Relaxed structures from a DFT study of an O vacancy holding one H in amorphous Sn-Zn oxide (Sn:Zn = 2:1)

They can include metastable forms and reference structures, such as a clean host or a free molecule. Learned potentials proposed many of the starting structures, and made any amorphous part.

A periodic cell (O95Sn38Zn19), relaxed in r2SCAN:
152
Lattice="12.3773 0 0 0 12.3773 0 0 0 12.3773" pbc="T T T"
Sn 7.535 9.52 0.166
Sn 8.908 0.207 0.309
O 1.293 0.125 0.741
Sn 1.111 2.143 0.66
O 2.981 4.908 0.743
O 5.549 9.429 0.665
O 0.418 4.072 0.774
O 8.071 4.651 0.877
O 10.663 5.636 0.87
Zn 12.147 6.933 0.923
O 10.526 8.256 0.942
O 8.928 2.151 1.026
Sn 10.596 3.583 1.078
Sn 8.957 6.574 1.125
Sn 1.171 10.48 1.061
O 7.388 11.461 1.092
O 1.051 8.514 1.218
O 5.226 3.528 1.439
O 3.851 0.236 1.559
O 11.679 1.859 1.587
O 3.474 7.473 1.557
O 10.08 11.649 1.647
Sn 4.731 5.798 1.73
O 8.337 9.191 1.987
Zn 4.098 2.113 2.15
O 2.186 2.589 2.311
Zn 7.094 3.843 2.346
O 6.06 7.219 2.311
Sn 1.772 4.555 2.42
Zn 4.849 8.835 2.371
O 0.953 6.35 2.498
Sn 10.352 9.518 2.551
O 2.472 10.182 2.635
O 12.116 10.607 2.631
Sn 11.515 0.233 2.707
Sn 2.049 8.038 2.997
O 10.424 3.988 3.054
O 8.715 6.46 3.096
Sn 7.313 10.657 3.071
O 5.301 10.575 3.245
O 3.562 5.091 3.306
Sn 3.69 11.707 3.361
O 6.122 4.99 3.635
O 7.784 2.711 3.732
O 11.039 8.066 3.742
O 4.665 1.175 3.78
O 0.678 0.501 3.927
O 10.144 0.955 3.923
O 7.585 12.336 4.001
Zn 10.24 5.767 4.125
Sn 6.96 6.863 4.072
O 3.801 8.195 4.056
O 9.314 10.309 4.138
O 0.92 4.187 4.214
O 7.046 8.955 4.304
Sn 9.735 2.781 4.511
Sn 6.459 1.46 4.55
O 1.347 7.739 4.932
Sn 4.509 4.605 5.052
O 2.791 11.482 5.15
Zn 9.536 11.976 5.199
Zn 1.079 5.763 5.425
O 9.327 4.464 5.532
O 11.513 6.101 5.585
O 5.441 6.48 5.551
Sn 11.742 8.141 5.619
Sn 0.753 11.845 5.633
Sn 1.211 2.928 5.672
O 3.322 2.971 5.677
O 5.883 3.194 5.747
O 11.436 2.783 5.889
O 2.992 5.716 5.919
O 7.96 7.03 5.862
Sn 3.587 7.61 5.923
Sn 8.283 9.243 5.867
O 0.066 9.991 6.071
O 5.869 0.616 6.273
O 8.605 1.857 6.267
Zn 7.697 3.816 6.318
O 11.193 12.329 6.314
O 1.333 1.209 6.535
O 8.25 11.197 6.464
O 10.02 8.669 6.59
Zn 10.945 4.748 6.96
O 6.603 8.925 7.036
Zn 3.472 11.01 6.977
O 1.038 4.342 7.1
O 2.975 9.122 7.056
Sn 4.54 2.144 7.262
Sn 6.504 6.786 7.369
Sn 7.509 0.457 7.463
Sn 10.772 1.552 7.465
O 1.466 11.374 7.646
O 12.276 7.919 7.682
O 7.317 4.965 7.806
O 4.513 7.142 7.795
O 3.771 0.335 7.854
O 4.558 4.161 7.955
Sn 0.327 9.816 8.204
O 10.368 3.32 8.414
O 9.309 0.536 8.459
Sn 1.864 0.809 8.51
O 6.291 1.89 8.501
O 10.523 6.04 8.525
Zn 9.987 7.978 8.484
O 2.761 2.547 8.592
Sn 2.526 4.559 8.562
O 2.039 6.546 8.757
O 12.226 1.206 8.891
Sn 6.724 9.527 8.92
O 8.785 9.511 8.874
Zn 9.106 4.859 9.04
Sn 3.26 8.249 8.978
Zn 6.191 3.863 9.141
O 7.159 11.616 9.086
O 4.646 9.818 9.158
O 6.884 7.409 9.265
O 11.397 10.931 9.311
Sn 0.075 6.717 9.535
O 1.543 9.101 9.579
Sn 9.338 11.276 9.662
O 0.454 4.678 9.813
Zn 11.533 3.203 10.098
O 11.116 8.097 10.118
Zn 6.117 0.817 10.288
O 7.729 4.65 10.357
O 1.841 12.351 10.355
O 3.132 4.607 10.495
O 6.584 9.739 10.847
Sn 12.186 12.353 10.755
O 3.806 8.061 10.936
O 10.204 0.249 11.042
O 5.859 2.923 10.976
Zn 6.732 6.408 10.968
O 4.81 12.004 11.084
O 7.754 1.183 11.289
O 0.113 1.916 11.332
Sn 4.615 9.91 11.308
O 10.081 3.516 11.471
O 0.823 6.765 11.546
Zn 1.468 4.922 11.555
Zn 10.878 9.256 11.6
O 9.131 10.4 11.568
Sn 8.031 3.179 11.731
Sn 4.343 3.838 11.886
O 12.198 10.666 11.945
Sn 3.152 0.127 12.026
O 3.02 2.163 12.064
O 7.923 7.514 12.124
O 5.39 5.631 12.165
Zn 2.446 7.637 12.222
O 2.856 10.481 12.19

A periodic cell (HO94Sn38Zn19, charge +1), relaxed in r2SCAN:
152
Lattice="12.3773 0 0 0 12.3773 0 0 0 12.3773" pbc="T T T"
Sn 7.519 9.533 0.161
Sn 8.893 0.203 0.283
Sn 1.101 2.149 0.732
O 2.945 4.884 0.746
O 10.607 5.642 0.742
O 5.538 9.381 0.674
O 1.25 0.131 0.784
O 0.402 4.08 0.777
O 9 2.195 0.948
O 7.984 4.654 0.885
Zn 12.106 6.919 0.909
Sn 10.618 3.602 0.974
O 10.481 8.244 0.958
Sn 8.902 6.56 1.105
Sn 1.121 10.496 1.098
O 7.36 11.478 1.094
O 0.974 8.529 1.239
O 5.241 3.601 1.482
O 3.398 7.511 1.527
O 3.819 0.269 1.573
Sn 4.611 5.845 1.608
O 10.056 11.689 1.647
O 11.681 1.92 1.705
O 8.3 9.206 1.993
Zn 4.114 2.152 2.167
O 5.973 7.107 2.346
O 2.195 2.611 2.36
Zn 4.801 8.825 2.378
Zn 7.067 3.921 2.455
Sn 1.783 4.569 2.478
O 0.929 6.345 2.489
Sn 10.313 9.483 2.577
Sn 11.475 0.234 2.738
O 2.402 10.212 2.665
O 12.053 10.596 2.672
O 10.409 4.106 2.959
Sn 1.976 8.056 3.006
O 8.671 6.494 3.075
Sn 7.267 10.676 3.056
O 5.256 10.581 3.218
O 3.654 5.076 3.317
Sn 3.653 11.72 3.366
O 4.643 1.165 3.772
O 7.806 2.68 3.804
O 10.985 8.008 3.773
O 0.642 0.504 3.961
O 10.095 0.962 3.97
O 3.713 8.248 4.037
O 7.568 12.323 4.028
O 6.405 4.93 4.059
Zn 10.274 5.894 4.06
Sn 6.92 6.927 4.09
O 0.863 4.2 4.228
O 9.308 10.293 4.16
O 7.005 8.994 4.302
Sn 9.828 2.859 4.377
Sn 6.412 1.424 4.58
O 1.281 7.725 4.942
Sn 4.449 4.618 5.167
O 2.777 11.511 5.173
Zn 9.535 11.939 5.224
O 9.314 4.387 5.54
Zn 0.988 5.738 5.512
O 5.335 6.609 5.525
O 11.43 6.093 5.642
Sn 1.178 2.901 5.658
O 3.246 2.93 5.65
O 5.784 3.093 5.746
Sn 11.701 8.138 5.661
Sn 0.754 11.826 5.655
O 11.395 2.726 5.836
Zn 7.436 4.3 5.793
O 2.911 5.741 5.904
O 7.922 7.069 5.862
Sn 3.505 7.638 5.906
Sn 8.253 9.249 5.881
O 0.041 9.983 6.089
O 5.782 0.534 6.275
H 8.263 1.644 6.266
O 11.182 12.289 6.335
O 8.243 11.192 6.482
O 1.216 1.214 6.612
O 9.982 8.661 6.633
Zn 10.748 4.777 7.002
O 6.559 8.972 7.044
Zn 3.477 10.995 6.989
O 1.014 4.298 7.106
O 2.919 9.135 7.065
Sn 4.486 2.117 7.252
Sn 6.414 6.852 7.369
Sn 7.443 0.454 7.456
Sn 10.921 1.516 7.498
O 7.093 5.004 7.565
O 12.252 7.913 7.698
O 1.44 11.365 7.675
O 4.459 4.17 7.824
O 4.435 7.145 7.802
O 3.751 0.306 7.877
Sn 0.296 9.809 8.23
O 9.311 0.585 8.372
O 10.458 3.286 8.389
O 6.22 1.888 8.502
Zn 9.94 7.972 8.533
Sn 1.883 0.775 8.557
O 2.761 2.521 8.642
Sn 2.485 4.542 8.561
O 10.534 6.022 8.643
O 2.002 6.54 8.768
O 8.756 9.532 8.9
Sn 6.696 9.552 8.938
O 12.261 1.221 8.986
Zn 6.282 3.877 8.952
Sn 3.226 8.253 8.988
O 7.158 11.653 9.093
O 4.617 9.827 9.168
O 6.838 7.452 9.266
O 11.38 10.961 9.315
Sn 0.062 6.723 9.545
Zn 9.486 4.731 9.579
O 1.51 9.095 9.608
Sn 9.321 11.319 9.625
O 0.473 4.659 9.832
Zn 11.675 3.107 10.062
O 11.113 8.135 10.122
Zn 6.072 0.83 10.299
O 7.696 4.636 10.281
O 1.811 12.349 10.412
O 3.129 4.606 10.484
Sn 12.161 12.334 10.811
Zn 6.7 6.41 10.919
O 3.771 8.077 10.949
O 6.556 9.816 10.86
O 10.173 0.281 11.003
O 5.856 2.912 10.988
O 4.768 12.009 11.098
O 7.711 1.181 11.312
O 10.008 3.604 11.317
Sn 4.587 9.916 11.327
O 0.028 1.892 11.447
Zn 1.475 4.939 11.565
O 0.788 6.767 11.551
Zn 10.822 9.26 11.615
O 9.109 10.442 11.572
Sn 7.922 3.187 11.737
Sn 4.33 3.818 11.857
O 12.152 10.662 11.981
Sn 3.123 0.126 12.06
O 2.99 2.172 12.092
O 5.339 5.636 12.094
O 7.882 7.52 12.108
Zn 2.355 7.743 12.194
O 2.826 10.475 12.236

A periodic cell (HO94Sn38Zn19, charge +1), relaxed in HSE06:
152
Lattice="12.3773 0 0 0 12.3773 0 0 0 12.3773" pbc="T T T"
Sn 7.524 9.539 0.159
Sn 8.891 0.213 0.27
Sn 1.094 2.13 0.731
O 5.546 9.385 0.659
O 1.256 0.121 0.762
O 0.395 4.055 0.786
O 2.942 4.867 0.763
O 10.602 5.624 0.772
O 8.992 2.198 0.942
O 7.974 4.653 0.885
Zn 12.108 6.91 0.914
Sn 10.615 3.588 0.988
O 10.469 8.23 0.971
Sn 8.906 6.543 1.108
Sn 1.118 10.493 1.094
O 7.369 11.48 1.078
O 0.978 8.529 1.247
O 5.224 3.604 1.501
O 3.394 7.501 1.527
O 3.799 0.257 1.574
Sn 4.594 5.841 1.611
O 10.029 11.715 1.635
O 11.669 1.897 1.682
O 8.298 9.231 1.989
Zn 4.094 2.138 2.172
O 2.174 2.604 2.354
O 5.947 7.093 2.363
Zn 4.801 8.819 2.36
Zn 7.059 3.917 2.465
Sn 1.779 4.552 2.483
O 0.951 6.332 2.488
Sn 10.3 9.465 2.583
O 12.012 10.588 2.614
Sn 11.436 0.227 2.726
O 2.392 10.21 2.657
O 10.399 4.08 2.968
Sn 1.976 8.053 2.999
Sn 7.269 10.689 3.045
O 8.656 6.501 3.067
O 5.262 10.576 3.201
O 3.651 5.06 3.31
Sn 3.658 11.703 3.348
O 4.653 1.146 3.765
O 7.795 2.688 3.848
O 10.961 8.016 3.79
O 0.601 0.436 3.925
O 10.092 0.977 3.979
O 3.697 8.248 4.033
O 7.543 12.331 4.015
O 6.398 4.945 4.063
Zn 10.245 5.891 4.087
Sn 6.914 6.939 4.087
O 9.304 10.306 4.144
O 0.89 4.19 4.247
O 7.018 9.003 4.293
Sn 9.83 2.859 4.398
Sn 6.402 1.425 4.591
O 1.26 7.744 4.919
Sn 4.449 4.632 5.142
O 2.761 11.525 5.136
Zn 9.528 11.944 5.229
O 9.322 4.389 5.542
Zn 0.997 5.767 5.485
O 5.338 6.62 5.52
O 11.434 6.111 5.646
Sn 0.739 11.836 5.638
Sn 1.192 2.946 5.717
O 3.25 2.966 5.678
O 5.758 3.113 5.747
Sn 11.697 8.149 5.66
Zn 7.433 4.31 5.784
O 7.905 7.081 5.85
O 11.395 2.733 5.863
O 2.93 5.763 5.877
Sn 3.529 7.645 5.898
Sn 8.248 9.257 5.873
O 0.039 9.992 6.088
O 5.8 0.565 6.29
H 8.282 1.636 6.292
O 11.183 12.306 6.328
O 8.223 11.193 6.47
O 1.218 1.22 6.58
O 9.971 8.66 6.612
Zn 3.469 11.023 6.936
Zn 10.769 4.778 7.013
O 2.961 9.142 7.045
O 1.031 4.349 7.124
O 6.584 8.97 7.057
Sn 4.482 2.148 7.265
Sn 6.415 6.865 7.365
Sn 7.445 0.449 7.471
Sn 10.917 1.51 7.505
O 7.075 5.022 7.548
O 1.441 11.377 7.644
O 12.239 7.934 7.703
O 3.738 0.339 7.844
O 4.441 7.156 7.792
O 4.453 4.157 7.9
Sn 0.311 9.822 8.211
O 9.32 0.561 8.366
O 10.469 3.268 8.406
Sn 1.877 0.772 8.536
O 6.215 1.887 8.513
Zn 9.98 7.981 8.524
O 2.708 2.529 8.608
Sn 2.483 4.544 8.603
O 10.559 6.013 8.657
O 2.014 6.545 8.798
Zn 6.294 3.882 8.943
Sn 6.717 9.543 8.947
O 8.771 9.533 8.9
O 12.264 1.202 8.969
Sn 3.245 8.269 8.974
O 7.179 11.641 9.092
O 4.646 9.816 9.175
O 6.83 7.449 9.262
O 11.394 10.95 9.305
Zn 9.501 4.719 9.591
Sn 0.073 6.718 9.55
O 1.54 9.122 9.563
Sn 9.334 11.308 9.624
O 0.483 4.664 9.838
Zn 11.69 3.099 10.068
O 11.133 8.114 10.136
Zn 6.079 0.837 10.324
O 7.698 4.617 10.281
O 1.815 12.358 10.393
O 3.122 4.561 10.515
Sn 12.173 12.32 10.799
Zn 6.7 6.412 10.934
O 3.764 8.099 10.935
O 6.563 9.805 10.861
O 10.185 0.248 11.002
O 5.87 2.9 11.057
O 4.761 12.005 11.103
O 7.74 1.194 11.299
O 10.01 3.605 11.342
Sn 4.596 9.919 11.321
O 0.039 1.869 11.438
Zn 1.474 4.934 11.583
O 0.794 6.763 11.553
Zn 10.824 9.256 11.621
O 9.108 10.426 11.562
Sn 7.927 3.192 11.745
Sn 4.333 3.806 11.886
O 12.17 10.659 11.966
Sn 3.116 0.116 12.057
O 2.992 2.156 12.114
O 5.322 5.628 12.108
O 7.879 7.515 12.139
Zn 2.358 7.751 12.188
O 2.831 10.474 12.231

A periodic cell (O95Sn38Zn19), relaxed in HSE06:
152
Lattice="12.3773 0 0 0 12.3773 0 0 0 12.3773" pbc="T T T"
Sn 7.569 9.508 0.148
Sn 8.907 0.261 0.327
O 1.316 0.127 0.725
Sn 1.117 2.135 0.656
O 2.984 4.882 0.745
O 5.588 9.372 0.658
O 0.438 4.056 0.81
O 8.02 4.674 0.903
O 10.661 5.603 0.971
Zn 12.147 6.907 0.961
O 10.513 8.233 0.96
Sn 1.166 10.491 1.048
O 8.916 2.177 1.058
Sn 10.601 3.553 1.136
O 7.419 11.45 1.05
Sn 8.968 6.563 1.152
O 1.032 8.524 1.226
O 3.86 0.238 1.55
O 5.256 3.591 1.477
O 3.451 7.503 1.518
O 11.694 1.843 1.583
Sn 4.642 5.838 1.598
O 10.066 11.671 1.629
O 8.329 9.198 1.981
Zn 4.124 2.119 2.142
O 2.208 2.582 2.294
Zn 7.094 3.892 2.447
Sn 1.822 4.531 2.445
O 5.999 7.074 2.372
Zn 4.864 8.809 2.365
O 1.03 6.333 2.509
Sn 10.341 9.517 2.549
O 2.453 10.196 2.617
O 12.088 10.607 2.566
Sn 11.503 0.22 2.697
Sn 2.038 8.069 2.984
Sn 7.325 10.667 3.044
O 10.382 3.922 3.103
O 8.714 6.504 3.115
O 5.311 10.573 3.2
O 3.693 5.046 3.286
Sn 3.694 11.694 3.332
O 11.078 8.113 3.732
O 4.652 1.155 3.78
O 7.768 2.684 3.837
O 0.669 0.432 3.895
O 10.161 0.946 3.91
O 3.769 8.226 4.03
O 7.553 12.342 3.956
O 6.427 4.932 4.065
Zn 10.212 5.703 4.143
Sn 6.96 6.912 4.106
O 9.297 10.326 4.114
O 0.967 4.168 4.222
O 7.048 8.971 4.299
Sn 6.422 1.42 4.571
Sn 9.732 2.723 4.598
O 1.339 7.772 4.91
Sn 4.483 4.629 5.108
O 2.795 11.484 5.113
Zn 9.544 11.995 5.224
Zn 1.06 5.792 5.362
O 9.348 4.435 5.562
O 11.509 6.122 5.562
O 5.38 6.579 5.556
Sn 11.735 8.157 5.609
Sn 0.757 11.851 5.623
Sn 1.211 2.96 5.732
O 3.291 3.01 5.712
O 5.793 3.141 5.784
Zn 7.471 4.282 5.841
O 11.464 2.789 5.922
O 2.967 5.759 5.87
O 7.919 7.053 5.893
Sn 3.564 7.642 5.899
Sn 8.266 9.264 5.877
O 0.084 9.991 6.071
O 5.93 0.601 6.302
O 8.853 1.647 6.274
O 11.233 12.321 6.317
O 1.349 1.209 6.51
O 10.004 8.663 6.549
O 8.241 11.186 6.462
Zn 3.475 11.043 6.933
Zn 11.016 4.73 6.971
O 6.587 8.953 7.047
O 3.01 9.14 7.047
O 1.028 4.391 7.117
Sn 4.532 2.168 7.28
Sn 6.446 6.841 7.387
Sn 7.552 0.454 7.485
Sn 10.738 1.52 7.464
O 1.481 11.379 7.628
O 7.25 4.999 7.682
O 12.254 7.938 7.68
O 3.762 0.373 7.827
O 4.466 7.135 7.808
O 4.516 4.161 7.984
Sn 0.34 9.826 8.182
O 10.37 3.279 8.437
O 9.323 0.488 8.516
Sn 1.85 0.807 8.495
O 6.29 1.878 8.508
O 10.525 6.019 8.497
Zn 10.006 7.969 8.453
O 2.703 2.557 8.571
Sn 2.494 4.559 8.601
O 2.019 6.546 8.799
O 8.782 9.507 8.841
O 12.219 1.161 8.883
Zn 9.057 4.809 8.875
Sn 6.728 9.548 8.928
Sn 3.259 8.265 8.976
Zn 6.234 3.848 9.078
O 7.167 11.612 9.094
O 4.662 9.806 9.182
O 6.864 7.434 9.264
O 11.411 10.905 9.311
Sn 0.051 6.694 9.527
O 1.558 9.129 9.546
Sn 9.363 11.227 9.68
O 0.427 4.679 9.823
Zn 11.492 3.205 10.124
O 11.11 8.056 10.116
Zn 6.149 0.806 10.303
O 7.746 4.63 10.298
O 1.846 12.375 10.349
O 3.087 4.558 10.522
Sn 12.188 12.351 10.738
Zn 6.771 6.395 10.949
O 3.78 8.086 10.934
O 6.595 9.746 10.853
O 5.878 2.939 10.995
O 10.203 0.191 11.077
O 4.818 11.993 11.099
O 7.772 1.235 11.316
O 0.106 1.904 11.337
Sn 4.634 9.901 11.321
O 10.078 3.53 11.542
O 9.163 10.303 11.53
Zn 1.433 4.92 11.57
O 0.79 6.758 11.556
Zn 10.908 9.226 11.601
Sn 8.033 3.225 11.75
Sn 4.348 3.814 11.867
O 12.228 10.663 11.918
Sn 3.157 0.118 12.02
O 3.041 2.152 12.079
O 5.351 5.631 12.09
O 7.92 7.485 12.163
Zn 2.381 7.706 12.182
O 2.872 10.478 12.197

A periodic cell (O95Sn38Zn19), relaxed in r2SCAN:
152
Lattice="12.3773 0 0 0 12.3773 0 0 0 12.3773" pbc="T T T"
Sn 7.54 9.501 0.161
Sn 8.913 0.191 0.304
O 1.291 0.125 0.748
Sn 1.12 2.145 0.683
O 2.971 4.879 0.741
O 5.558 9.353 0.671
O 0.421 4.068 0.788
O 10.637 5.614 0.847
O 8.021 4.646 0.897
Zn 12.128 6.904 0.929
O 8.972 2.164 0.973
Sn 10.594 3.571 1.048
O 10.507 8.231 0.956
Sn 8.935 6.561 1.134
Sn 1.153 10.485 1.065
O 7.386 11.444 1.088
O 1.007 8.516 1.218
O 5.256 3.585 1.476
O 3.428 7.502 1.522
O 3.851 0.254 1.555
O 11.685 1.857 1.588
Sn 4.636 5.84 1.605
O 10.082 11.633 1.635
O 8.317 9.167 1.992
Zn 4.127 2.132 2.159
O 2.208 2.591 2.327
Zn 7.084 3.919 2.448
O 6.004 7.093 2.353
Zn 4.83 8.815 2.383
Sn 1.805 4.55 2.464
O 0.97 6.337 2.485
Sn 10.337 9.496 2.566
O 2.44 10.192 2.629
O 12.099 10.584 2.634
Sn 11.523 0.216 2.695
O 10.378 3.96 3.04
Sn 2 8.053 2.996
O 8.707 6.483 3.103
Sn 7.298 10.652 3.059
O 5.282 10.575 3.209
O 3.678 5.066 3.302
Sn 3.668 11.705 3.35
O 11.043 8.044 3.746
O 4.638 1.155 3.787
O 7.777 2.661 3.757
O 0.696 0.468 3.908
O 10.148 0.929 3.884
O 3.74 8.24 4.029
O 7.573 12.316 4.001
O 6.421 4.925 4.064
Zn 10.242 5.73 4.107
Sn 6.952 6.915 4.102
O 9.306 10.294 4.147
O 0.919 4.2 4.226
O 7.019 8.98 4.309
Sn 9.733 2.736 4.533
Sn 6.428 1.42 4.559
O 1.317 7.723 4.936
Sn 4.478 4.619 5.143
O 2.792 11.461 5.147
Zn 9.53 11.995 5.206
O 9.328 4.445 5.52
Zn 1.023 5.745 5.493
O 5.359 6.611 5.527
O 11.464 6.088 5.621
Sn 11.715 8.128 5.634
Sn 0.757 11.829 5.63
Sn 1.184 2.92 5.683
O 3.276 2.966 5.674
O 5.809 3.101 5.757
Zn 7.465 4.283 5.846
O 11.445 2.759 5.859
O 2.947 5.742 5.899
O 7.94 7.071 5.88
Sn 3.528 7.64 5.902
Sn 8.277 9.254 5.883
O 0.073 9.967 6.072
O 8.835 1.661 6.238
O 5.908 0.565 6.289
O 11.222 12.292 6.314
O 1.338 1.193 6.534
O 8.28 11.179 6.495
O 10.007 8.652 6.622
Zn 10.778 4.767 6.995
O 6.569 8.97 7.04
Zn 3.478 11.007 6.971
O 1.044 4.327 7.116
O 2.945 9.135 7.063
Sn 4.529 2.133 7.264
Sn 10.738 1.525 7.425
Sn 6.43 6.854 7.376
Sn 7.549 0.465 7.463
O 7.114 5.01 7.597
O 12.267 7.903 7.689
O 1.467 11.36 7.654
O 3.773 0.327 7.845
O 4.449 7.141 7.803
O 4.499 4.158 7.893
Sn 0.321 9.804 8.197
O 10.441 3.296 8.412
O 9.315 0.535 8.516
Sn 1.862 0.792 8.506
O 6.293 1.89 8.501
Zn 9.966 7.957 8.52
O 2.758 2.523 8.645
Sn 2.51 4.54 8.575
O 10.556 6.013 8.633
O 2.024 6.537 8.776
O 12.221 1.201 8.896
O 8.767 9.5 8.895
Sn 6.705 9.558 8.93
Zn 6.311 3.872 8.984
Sn 3.24 8.251 8.986
O 7.151 11.627 9.082
O 4.627 9.819 9.177
O 6.839 7.452 9.272
O 11.398 10.92 9.31
Sn 0.078 6.712 9.537
Zn 9.51 4.713 9.576
O 1.52 9.089 9.592
Sn 9.345 11.258 9.671
O 0.488 4.652 9.828
Zn 11.697 3.075 10.004
O 11.117 8.099 10.131
Zn 6.126 0.783 10.27
O 7.731 4.634 10.3
O 1.842 12.341 10.361
O 3.14 4.604 10.5
Sn 12.189 12.329 10.754
Zn 6.737 6.397 10.919
O 3.783 8.064 10.947
O 6.58 9.795 10.861
O 5.889 2.909 10.988
O 10.213 0.231 11.055
O 4.805 11.996 11.095
O 7.74 1.158 11.31
Sn 4.612 9.899 11.327
O 0.111 1.889 11.362
O 10.03 3.584 11.368
Zn 1.474 4.92 11.567
O 0.797 6.751 11.553
Zn 10.874 9.239 11.619
O 9.138 10.38 11.575
Sn 7.954 3.169 11.744
Sn 4.357 3.811 11.854
O 12.198 10.652 11.944
Sn 3.148 0.122 12.028
O 3.027 2.164 12.072
O 5.369 5.628 12.095
O 7.912 7.491 12.117
Zn 2.374 7.71 12.19
O 2.853 10.473 12.207

A periodic cell (HO94Sn38Zn19, net moment 1 μB), relaxed in r2SCAN:
152
Lattice="12.3773 0 0 0 12.3773 0 0 0 12.3773" pbc="T T T"
Sn 8.917 0.098 0.192
Sn 7.479 9.544 0.244
Sn 1.128 2.12 0.68
O 5.489 9.537 0.665
O 1.324 0.107 0.766
O 0.505 4.068 0.765
O 8.303 4.589 0.843
O 3.073 4.926 0.764
O 9.002 2.072 0.878
O 10.749 5.65 0.878
Zn 12.192 6.94 0.938
O 10.529 8.273 0.954
Sn 1.16 10.469 1.019
Sn 10.575 3.6 1.052
Sn 9.036 6.603 1.123
O 1.048 8.492 1.227
O 7.4 11.546 1.261
O 5.274 3.446 1.448
O 3.912 0.198 1.52
O 10.151 11.62 1.542
O 11.691 1.894 1.608
O 3.492 7.446 1.606
Sn 4.846 5.795 1.837
O 8.323 9.228 2.027
Zn 4.141 2.067 2.119
Zn 7.18 3.785 2.228
O 2.247 2.54 2.294
O 6.046 7.414 2.27
Sn 1.879 4.511 2.4
Zn 4.815 8.918 2.362
Sn 10.349 9.557 2.54
O 1.019 6.315 2.641
O 2.501 10.187 2.564
O 12.143 10.606 2.627
Sn 11.502 0.231 2.68
O 10.365 3.935 3.042
Sn 2.071 8.1 2.972
O 8.752 6.551 3.085
Sn 7.349 10.729 3.178
O 6.264 5.113 3.276
O 5.327 10.591 3.295
Sn 3.691 11.696 3.326
O 3.626 5.018 3.383
O 7.81 2.557 3.587
O 4.614 1.135 3.797
O 10.957 8.141 3.81
O 0.642 0.531 3.93
O 10.049 0.831 3.872
Sn 6.912 6.892 3.973
O 0.882 4.061 4.108
O 3.773 8.301 4.082
O 9.293 10.397 4.096
Zn 10.134 5.694 4.175
O 7.06 8.963 4.347
Sn 6.346 1.656 4.534
Sn 9.743 2.699 4.517
O 7.247 12.203 4.574
Zn 0.926 5.852 4.867
O 1.293 7.897 4.867
O 2.758 11.426 5.101
Sn 4.21 4.628 5.338
Zn 9.613 11.92 5.33
O 5.879 3.476 5.435
O 9.279 4.412 5.469
O 5.299 6.443 5.463
O 3.229 2.834 5.627
Sn 1.15 2.89 5.646
O 11.499 6.074 5.562
Sn 11.737 8.126 5.647
Sn 0.751 11.83 5.606
O 2.647 5.832 5.815
O 7.837 6.87 5.807
Sn 8.346 9.005 5.841
O 11.441 2.742 5.85
Sn 3.405 7.653 5.891
H 9.02 1.812 6.021
Zn 7.53 4.338 6.021
O 12.344 10.007 6.083
O 11.239 12.326 6.317
O 6.021 1.18 6.447
O 1.305 1.176 6.549
O 8.442 10.9 6.551
O 9.995 8.429 6.662
Sn 6.621 11.695 6.811
Zn 3.446 10.966 6.923
Zn 11.293 4.753 7.113
O 6.666 8.852 7.079
O 2.83 9.124 7.1
O 0.942 4.203 7.161
Sn 6.325 6.767 7.347
Sn 4.402 2.218 7.389
Sn 10.796 1.534 7.478
O 4.205 4.317 7.523
O 1.481 11.338 7.631
O 6.98 4.952 7.723
O 4.39 7.175 7.709
O 12.276 7.925 7.698
O 3.765 0.298 7.771
O 9.232 0.584 8.24
Sn 0.34 9.809 8.184
O 10.554 3.322 8.425
Sn 1.874 0.757 8.496
Sn 2.393 4.528 8.608
Zn 10.054 7.947 8.597
O 2.74 2.513 8.688
O 10.762 6.008 8.682
O 5.76 2.109 8.825
O 2.037 6.537 8.793
O 7.01 11.508 8.844
O 12.257 1.178 8.904
Sn 3.227 8.238 9.001
Sn 6.768 9.374 9.018
O 8.816 9.478 9.008
O 4.66 9.741 9.147
Zn 6.481 3.805 9.181
O 11.383 10.903 9.25
O 6.775 7.329 9.29
Sn 9.296 11.399 9.433
Zn 9.67 4.741 9.59
Sn 0.167 6.806 9.635
O 1.459 9.005 9.621
O 0.6 4.627 9.865
Zn 6.15 0.676 10.079
Zn 11.771 3.063 10.059
O 11.103 8.069 10.247
O 7.916 4.658 10.316
O 1.845 12.3 10.334
O 3.3 4.611 10.464
Sn 12.183 12.294 10.713
O 10.21 0.24 10.905
O 3.817 8.049 10.942
O 6.583 9.8 10.891
Zn 6.801 6.347 11.013
O 4.793 11.987 11.02
O 7.754 1.058 11.167
O 6.083 3.053 11.166
Sn 4.591 9.924 11.282
O 0.133 1.825 11.37
O 10.166 3.553 11.36
Zn 1.608 4.887 11.581
O 0.907 6.72 11.599
Zn 10.745 9.341 11.604
O 9.028 10.503 11.602
Sn 8.074 3.09 11.683
Sn 4.446 3.846 11.926
O 12.176 10.65 11.923
Sn 3.165 0.135 12.002
O 3.046 2.17 12.043
O 7.945 7.538 12.148
O 2.826 10.482 12.146
O 5.484 5.641 12.265
Zn 2.541 7.563 12.27
